DFT results

porous organosilica glass (SiCOH) with Me/Si = 2/3 (simulation cell: Si27C18O45H54), reaction Si-O + H2S → Si-SH + H-O of one molecule with one Si-O bond, attack on the Si of an SiO4 unit at one 1.61 Å bond chosen for a low saddle point, leaving O shared by 2 Si with a bridging angle of 146° by rev-vdW-DF2 on r²SCAN+rVV10 geometries (remark: barely checked against measurements; the glass is a bond-switching model; probably about 0.2 eV too low, to judge by coupled cluster on molecules) => transition-state energy (relative to the free gas and the empty glass) 1.34 eV, activation barrier (from the molecule's lowest state beside the bond) 1.71 eV
a-Al3O3N, reaction Al-O + HBr → Al-Br + H-O of one molecule with one Al-O bond, for one typical Al–O bond of length 1.76 Å, Al bound to 2 O and 2 N, departing O bound to 3 Al, Al–O–Al angles of 93° and 137° to this bond by PBE0-D3(BJ) on r²SCAN+rVV10 geometries (remark: barely checked against measurements; a learned potential made the glass; other bonds change too; probably about 0.2 eV too low, to judge by coupled cluster on molecules; the search is unsure in glasses with a metal; the attacked bond doesn't fully break) => transition-state energy (relative to the free gas and the empty glass) 4.29 eV, activation barrier (from the molecule's lowest state beside the bond) 0.20 eV
hydrogenated amorphous silicon carbon nitride (SiCN:H) with 21 at.% H (model composition Si46N32C26H28), reaction Si-H + HBr → Si-Br + H2 of one molecule with one Si-H bond, 3-bond average, typical sites by PBE0-D3(BJ) on r²SCAN+rVV10 geometries (remark: barely checked against measurements; the glass is a bond-switching model; this glass's gap and easiest reactions may be those of defects; probably about 0.2 eV too low, to judge by coupled cluster on molecules; many such bonds gave no path) => transition-state energy (relative to the free gas and the empty glass) 1.16 eV, activation barrier (from the molecule's lowest state beside the bond) 0.73 eV
hydrogenated a-SiC containing 42 atom % H (Si40C44H60 supercell), reaction Si-H + CH3OH → Si-OCH3 + H2 of one molecule with one Si-H bond, attack at Si bearing 1 H and 3 C, leaving H attached to 1 Si, one 1.48 Å bond chosen as representative by r²SCAN on r²SCAN+rVV10 geometries (remark: barely checked against measurements; the glass is a bond-switching model; probably about 0.2 eV too low, to judge by coupled cluster on molecules) => transition-state energy (relative to the free gas and the empty glass) 2.86 eV, activation barrier (from the molecule's lowest state beside the bond) 2.49 eV
amorphous SiOCN with 11% H (modelled as Si40O40N18C10H14), reaction Si-C + HBr → Si-Br + H-C of one molecule with one Si-C bond, at one 1.88 Å bond picked as typical, with the attacked Si bonded to 2 O, 1 N and 1 C, and the leaving C to 2 H and 2 Si at angles of 106°, 106° and 129° to the bond by r²SCAN+rVV10 (remark: barely checked against measurements; the glass is a bond-switching model; probably about 0.2 eV too low, to judge by coupled cluster on molecules) => transition-state energy (relative to the free gas and the empty glass) 1.61 eV, activation barrier (from the molecule's lowest state beside the bond) 2.16 eV
amorphous Si36F8O68 representing fluorosilicate glass (SiOF) with 7 at.% F, reaction Si-O + H2S → Si-SH + H-O of one molecule with one Si-O bond, lowest value found among bonds of this type by PBE0-D3(BJ) on r²SCAN+rVV10 geometries (remark: barely checked against measurements; the glass is a bond-switching model; probably about 0.2 eV too low, to judge by coupled cluster on molecules) => transition-state energy (relative to the free gas and the empty glass) 1.25 eV
a-TiSi2O6, reaction Ti-O + NH3 → Ti-NH2 + H-O of one molecule with one Ti-O bond, single typical site: bond length 1.93 Å, Ti under attack with 5 O neighbors, departing O with 3 Ti neighbors and angles to the bond of 92° and 128° by rev-vdW-DF2 on r²SCAN+rVV10 geometries (remark: barely checked against measurements; a learned potential made the glass; other bonds change too; probably about 0.2 eV too low, to judge by coupled cluster on molecules; the search is unsure in glasses with a metal) => transition-state energy (relative to the free gas and the empty glass) 1.09 eV
low-density a-SiO2, reaction Si-O + H2 → Si-H + H-O of one molecule with one Si-O bond, attack on the Si of an SiO4 unit at one 1.63 Å bond chosen for a low saddle point, leaving O shared by 2 Si with a bridging angle of 125° by r²SCAN+rVV10 (remark: barely checked against measurements; the glass is a bond-switching model; probably about 0.2 eV too low, to judge by coupled cluster on molecules) => transition-state energy (relative to the free gas and the empty glass) 1.99 eV, activation barrier (from the molecule's lowest state beside the bond) 2.08 eV
amorphous HfSiO4, reaction Si-O + CH3OH → Si-OCH3 + H-O of one molecule with one Si-O bond, mean over 3 typical bonds by rev-vdW-DF2 on r²SCAN+rVV10 geometries (remark: barely checked against measurements; a learned potential made the glass; probably about 0.2 eV too low, to judge by coupled cluster on molecules; the search is unsure in glasses with a metal; at some sites the attacked bond doesn't fully break; at some sites a higher saddle may lie on the way) => transition-state energy (relative to the free gas and the empty glass) 1.95 eV
(100)-oriented germanium (2×1 surface, 1 OH + 1 H on each dimer, all OH on one side of the dimer row), etch step (*Ge)2(*GeH)Ge(OH) + HBr(g) → (*Ge)2(*GeH)GeBr + H2O(g) (HBr replacing OH), the Ge atom with initial neighbours O 1.80 Å, Ge 2.44 Å, Ge 2.45 Å, Ge 2.52 Å, cleaving its 1.80 Å bond, 1.28 nm² slab cell by RPBE//r²SCAN+rVV10 (remark: r2SCAN+rVV10 missed its lab check on barriers; a higher saddle may lie on the way; the saddle covers only a later part of the step) => transition-state energy (relative to the separated reactants) -0.27 eV, overall barrier (largest rise from any state to a later one, desorption included) 0.10 eV
amorphous Si2N2O with surface concentrations [NH2] = 1.7 nm⁻², [OH] = 3.4 nm⁻² and [NH] = 3.4 nm⁻², etch step (*NH)2(*O)Si(OH) + HCl(g) → (*NH)2SiCl(OH) + *OH (HCl breaking the Si-O back bond), cleavage of the 1.66 Å bond of the Si initially coordinated by O at 1.62 and 1.66 Å and N at 1.70 and 1.73 Å, cell area 1.18 nm² by rev-vdW-DF2//r²SCAN+rVV10 (remark: r2SCAN+rVV10 missed its lab check on barriers; a higher saddle may lie on the way; its edge-sharing tetrahedra may be unusually reactive; one patch of a glass that a learned potential made; one site of one small amorphous model; the saddle covers only a later part of the step; the surface is metastable, as it has a lower form) => transition-state energy (relative to the separated reactants) 0.91 eV
a-La2Si2O7, reaction La-O + H2S → La-SH + H-O of one molecule with one La-O bond, single reaction site chosen for low ETS and low E_product, 2.64 Å bond, first shell of attacked La: 9 O, of leaving O: 3 La, θ at O = 95° and 138° relative to the bond by PBE0-D3(BJ) on r²SCAN+rVV10 geometries (remark: barely checked against measurements; a learned potential made the glass; other bonds change too; probably about 0.2 eV too low, to judge by coupled cluster on molecules; the search is unsure in glasses with a metal; the attacked bond doesn't fully break) => transition-state energy (relative to the free gas and the empty glass) -0.53 eV, activation barrier (from the molecule's lowest state beside the bond) 0.20 eV